{"formula": "tantalum nitride TaN", "sg": "P-62m", "case": "beryllium at the nitrogen position, chemical potentials bounded by the elemental phases or spontaneous vacancy formation, competing compounds not considered", "xc": "r²SCAN", "remark": "not checked against measurements; may not be converged with the cell's size", "Be impurity formation energy in the Ta-rich limit, referenced to bulk Be [eV]": 2.57, "Be impurity formation energy in the N-rich limit, referenced to bulk Be [eV]": 5.27}
{"formula": "Ti2CN", "sg": "I4_1/amd", "case": "interstitial indium atom, ordered phase of the alloy", "xc": "PBEsol on r2SCAN geometries", "remark": "not checked against measurements; it pushes an atom of N off its site", "E_sol(In) vs. bulk In [eV]": 12.28}
{"formula": "Hf", "sg": "P6_3/mmc", "case": "palladium at a substitutional site", "xc": "RPBE on r2SCAN geometries", "remark": "not checked against measurements", "E_sol(Pd) vs. bulk Pd [eV]": -0.54}
{"formula": "PtAl2 intermetallic", "sg": "Fm-3m", "case": "copper at the aluminum position, chemical potentials bounded by the elemental phases or spontaneous vacancy formation, competing compounds not considered", "xc": "RPBE on r2SCAN geometries", "remark": "not checked against measurements", "Cu impurity formation energy in the Pt-rich limit, referenced to bulk Cu [eV]": -0.07, "Cu impurity formation energy in the Al-rich limit, referenced to bulk Cu [eV]": 1.25}
{"formula": "an extra Ti atom in silicon-rich hydrogenated amorphous silicon nitride (SiN:H) with 13% H", "case": "charge +1, Fermi level at mid-gap, mean over cells' lowest sites", "xc": "PBEsol on r2SCAN geometries", "remark": "not checked against measurements; the glass is a bond-switching model", "E_sol vs. bulk Ti [eV]": 0.69, "E_sol (ref. free Ti atom) [eV]": -5.13}
{"formula": "gold interstitial in hydrogenated silicon nitride glass (SiN:H), 20 at.% hydrogen", "case": "in charge state +2, EF = (E_VBM + E_CBM)/2, averaged over the most favourable site per cell", "xc": "HSE06 on r2SCAN geometries", "remark": "not checked against measurements; the glass is a bond-switching model; an electronic state is unsure; charge or spin leaves the guest in some cells; the guest binds to a flaw of the glass in some cells", "E_sol (ref. free Au atom) [eV]": 1.04}
{"formula": "ZrB2", "sg": "P6/mmm", "case": "Ag on B's site", "xc": "r²SCAN", "remark": "not checked against measurements; may not be converged with the cell's size", "solution energy of Ag relative to bulk Ag and bulk B [eV]": 5.55}
{"formula": "Ta4N5", "sg": "I4/m", "case": "Pt on N's site, the lowest of the inequivalent sites", "xc": "RPBE on r2SCAN geometries", "remark": "not checked against measurements", "Pt impurity formation energy, referenced to bulk Pt and N2 [eV]": 3.30}
{"formula": "niobium silicide NbSi2", "sg": "P6_222", "case": "rhenium at the silicon position", "xc": "PBEsol on r2SCAN geometries", "remark": "not checked against measurements", "solution energy of Re relative to bulk Re and bulk Si [eV]": 2.69}
{"formula": "Mo3Al intermetallic", "sg": "Pm-3n", "case": "indium at the aluminum position", "xc": "RPBE on r2SCAN geometries", "remark": "not checked against measurements", "solution energy of In relative to bulk In and bulk Al [eV]": 1.82}
{"formula": "Pd2Si", "sg": "P-62m", "case": "Na on Si's site, the lowest of the inequivalent sites", "xc": "r²SCAN", "remark": "not checked against measurements", "solution energy of Na relative to bulk Na and bulk Si [eV]": 1.73}
{"formula": "an extra Ag atom in amorphous SiBCN with 8% H", "case": "charge -1, Fermi level at mid-gap, mean over cells' lowest sites", "xc": "DD-PBE0 on r2SCAN geometries", "remark": "not checked against measurements; the glass is a bond-switching model; the guest binds to a flaw of the glass in some cells", "E_sol (ref. free Ag atom) [eV]": -1.40}
{"formula": "LaAlO3 in the amorphous state", "case": "one N2 molecule, lowest-energy site in one cell, centered 2.43 Å from the nearest atom of the pristine glass, shortest contact N–O 2.57 Å", "xc": "PBE0-D3(BJ) on r2SCAN+rVV10 geometries", "remark": "not checked against measurements; a learned potential made the glass; bonds of the glass change", "solution energy (relative to the free gas, negative if bound) [eV]": 1.10}
{"formula": "titanium silicide TiSi", "sg": "Pnma", "case": "interstitial germanium atom", "xc": "optB86b-vdW on r2SCAN geometries", "remark": "not checked against measurements; it pushes an atom of Si off its site", "E_sol(Ge) vs. bulk Ge [eV]": 4.10}
{"formula": "NiSi2", "sg": "Fm-3m", "case": "Zn on Si's site, rich limits set by the pure elements or spontaneous vacancies, ignoring other compounds", "xc": "optB86b-vdW on r2SCAN geometries", "remark": "not checked against measurements", "Zn impurity formation energy in the Ni-rich limit, referenced to bulk Zn [eV]": -0.86, "Zn impurity formation energy in the Si-rich limit, referenced to bulk Zn [eV]": -0.37}
{"formula": "OsAl intermetallic", "sg": "Pm-3m", "case": "zirconium at the osmium position", "xc": "RPBE on r2SCAN geometries", "remark": "not checked against measurements", "solution energy of Zr relative to bulk Zr and bulk Os [eV]": 0.16}
{"formula": "molybdenum silicide MoSi2", "sg": "I4/mmm", "case": "antimony at the molybdenum position", "xc": "optB86b-vdW on r2SCAN geometries", "remark": "not checked against measurements; may not be converged with the cell's size", "solution energy of Sb relative to bulk Sb and bulk Mo [eV]": 6.82}
{"formula": "tantalum nitride Ta4N3", "sg": "I4/mmm", "case": "iron at the tantalum position, NaCl-type lattice with ordered vacancies, most favourable of the nonequivalent sites", "xc": "PBEsol on r2SCAN geometries", "remark": "not checked against measurements", "solution energy of Fe relative to bulk Fe and bulk Ta [eV]": 1.88}
{"formula": "zirconium silicide ZrSi2", "sg": "Cmcm", "case": "bismuth at the silicon position, energetically preferred site among the inequivalent ones", "xc": "RPBE on r2SCAN geometries", "remark": "not checked against measurements", "solution energy of Bi relative to bulk Bi and bulk Si [eV]": 1.92}
{"formula": "NiAl intermetallic", "sg": "Pm-3m", "case": "calcium at the nickel position", "xc": "r²SCAN", "remark": "not checked against measurements; may not be converged with the cell's size", "solution energy of Ca relative to bulk Ca and bulk Ni [eV]": 4.23}
{"formula": "titanium silicide TiSi2", "sg": "Fddd", "case": "interstitial iodine atom, lowest-energy site, I kicks out Si and occupies its site, I coordinated by 5 Ti and 10 Si, host Si displaced off-lattice, I referenced to gas-phase I2", "xc": "RPBE on rescaled r2SCAN geometries", "remark": "not checked against measurements; the small cell strains the interstitial, raising its energy", "heat of solution without zero-point correction [eV]": 5.05, "ZPE-corrected solution energy (ZPE from r2SCAN) [eV]": 5.08}
{"formula": "zirconium nitride ZrN", "sg": "Fm-3m", "case": "germanium at the zirconium position", "xc": "r²SCAN", "remark": "not checked against measurements", "solution energy of Ge relative to bulk Ge and bulk Zr [eV]": 5.70}
{"formula": "Ti atom dissolved interstitially in amorphous HfAl2O5", "case": "in charge state +3, EF = (E_VBM + E_CBM)/2, averaged over the most favourable site per cell", "xc": "HSE06 on r2SCAN geometries", "remark": "not checked against measurements; a learned potential made the glass; the glass settled further in some cells", "E_sol (ref. free Ti atom) [eV]": -7.89}
{"formula": "ruthenium silicide RuSi", "sg": "Pm-3m", "case": "interstitial niobium atom", "xc": "RPBE on r2SCAN geometries", "remark": "not checked against measurements; it pushes an atom of Si off its site", "E_sol(Nb) vs. bulk Nb [eV]": 6.39}
{"formula": "RhAl intermetallic", "sg": "Pm-3m", "case": "Br bound to the Rh vacancy, 8 Al and 6 Rh around the Br atom, energy to form the vacancy counted, Br2 gas as the Br source, removed Rh placed in a pure Rh reservoir", "xc": "r²SCAN", "remark": "not checked against measurements", "heat of solution without zero-point correction [eV]": 6.20, "ZPE-corrected solution energy [eV]": 6.21}
{"formula": "HfN", "sg": "Fm-3m", "case": "I trapped at a vacancy of Hf, I next to 6 N and 12 Hf, including the vacancy's formation, I taken from HI with release of H2, removed Hf referred to the pure element", "xc": "RPBE on rescaled r2SCAN geometries", "remark": "not checked against measurements", "heat of solution without zero-point correction [eV]": 8.42, "ZPE-corrected solution energy (ZPE from r2SCAN) [eV]": 8.44}
{"formula": "hafnium boride HfB2", "sg": "P6/mmm", "case": "molybdenum at the hafnium position", "xc": "PBEsol on r2SCAN geometries", "remark": "not checked against measurements; may not be converged with the cell's size", "solution energy of Mo relative to bulk Mo and bulk Hf [eV]": 2.40}
{"formula": "vanadium nitride V2N", "sg": "P-31m", "case": "potassium at the vanadium position, chemical potentials bounded by the elemental phases or spontaneous vacancy formation, competing compounds not considered", "xc": "r²SCAN", "remark": "not checked against measurements", "K impurity formation energy in the V-rich limit, referenced to bulk K [eV]": 7.18, "K impurity formation energy in the N-rich limit, referenced to bulk K [eV]": 5.53}
{"formula": "molybdenum carbide Mo2C", "sg": "Pbcn", "case": "interstitial niobium atom", "xc": "optB86b-vdW on r2SCAN geometries", "remark": "not checked against measurements; it pushes an atom of Mo off its site", "E_sol(Nb) vs. bulk Nb [eV]": 4.91}
{"formula": "vanadium silicide VSi2", "sg": "P6_222", "case": "P bound to the V vacancy, P neighbors: 8 Si + 4 V, one Si relocated (Si site → V site), incl. vacancy formation energy, μ(P) from PH3 (reactant) and H2 (product), μ(V) from elemental V", "xc": "r²SCAN", "remark": "not checked against measurements", "heat of solution without zero-point correction [eV]": 4.43, "ZPE-corrected solution energy [eV]": 4.25}
{"formula": "Ta5N6", "sg": "P63/mcm", "case": "interstitial Li", "xc": "optB86b-vdW on r2SCAN geometries", "remark": "not checked against measurements", "E_sol(Li) vs. bulk Li [eV]": -1.13}
{"formula": "tungsten nitride WN", "sg": "Pm-3m", "case": "interstitial platinum atom", "xc": "r²SCAN", "remark": "not checked against measurements; it pushes an atom of W off its site", "E_sol(Pt) vs. bulk Pt [eV]": 4.07}